Computed values

orthorhombic Fe4Co (space group #69), +2% (001) biaxial strain, out-of-plane dimension fixed by EAM (force field) → energy relative to the unstrained cell 11.43 meV/atom, mean in-plane stress, positive in tension 7.509 GPa
Hf2ZrNbO8 (space group Pmm2), -2% biaxial strain in the (001) plane by PET-OMAD-S (machine-learned potential) → energy relative to the unstrained cell 16.10 meV/atom, mean in-plane stress, positive in tension -12.01 GPa